Computed values

Formula	Space group	Theory	Remark	Excess enthalpy over a mechanical mixture of P4mm TaRhZn2 and P4mm HfRhZn2 [meV atom⁻¹]
HfTa2Rh3Zn6	Cmm2	LDA	doubtful: it includes the strain energy of another functional's geometry	5.177